DFT results

- LuRu2 [Fd-3m]: DFT (r2SCAN) net magnetization 0.1 Bohr magnetons per atom
- Ca2AlSbO6 [Fm-3m]: DFT (PBE) net magnetization 0.0 Bohr magnetons per atom
- AlB2-type scandium diboride: DFT (r2SCAN) net magnetization 0.0 Bohr magnetons per atom
- Li3TiAg4 [P4/nmm]: DFT (r2SCAN) net magnetization 0.0 Bohr magnetons per atom
- NaCaYH6 [P-6]: r2SCANh net magnetization 0.0 Bohr magnetons per atom
- Cs2MgI4 [P2_1/m]: r2SCAN+rVV10 net magnetization 0.0 Bohr magnetons per atom
- K2Cu3Te3 [P4/nmm]: DFT (r2SCAN) net magnetization 0.0 Bohr magnetons per atom
- Lu2HfO4F2 [P-3m1]: hybrid DFT (HSE06) net magnetization 0.0 Bohr magnetons per atom
- Cu2MgO4 [P2/m]: DFT (r2SCAN) (remark: the magnetic order is undecided) net magnetization 0.0 Bohr magnetons per atom
- CoIr [P4/mmm]: DFT (PBEsol) net magnetization 0.5 Bohr magnetons per atom
- Ta5Co2B12 [Immm]: DFT (r2SCAN) net magnetization 0.0 Bohr magnetons per atom
- wurtzite-stannite Cu2MnGeS4: DFT (r2SCAN) net magnetization 0.0 Bohr magnetons per atom
- NH4VCl3 [P-43m]: r2SCAN+rVV10 net magnetization 0.0 Bohr magnetons per atom
- KMgIr4ZnP2 [P4/mmm]: DFT (r2SCAN) net magnetization 0.0 Bohr magnetons per atom
- ThFeNi2Pt2 [Cmmm]: DFT (r2SCAN) net magnetization 0.6 Bohr magnetons per atom
- Ba2Bi2O2Se3 [C2/m]: DFT (PBE) net magnetization 0.0 Bohr magnetons per atom
- NaCrTi2O6 [C2/m]: r2SCAN+rVV10 (remark: the magnetic order is undecided) net magnetization 0.3 Bohr magnetons per atom
- Hf2TaOs5Ga2 [R-3m]: DFT (r2SCAN) net magnetization 0.0 Bohr magnetons per atom
- mercuric bromoiodide (HgIBr) [Pc]: r2SCAN+D4 net magnetization 0.0 Bohr magnetons per atom
- CoB2 [Fm-3m]: DFT (PBE) net magnetization 0.0 Bohr magnetons per atom
- BaAg2Sc2S5 [P4/mmm]: DFT (r2SCAN) net magnetization 0.0 Bohr magnetons per atom
- Co17VO24 [P-3m1]: r2SCAN+U (remark: the magnetic order is undecided) net magnetization 0.1 Bohr magnetons per atom
- Rb2Pt [Fm-3m]: r2SCAN+rVV10 net magnetization 0.0 Bohr magnetons per atom
- dirhodium trioxide (Rh2O3) [R-3m]: DFT (r2SCAN) net magnetization 0.0 Bohr magnetons per atom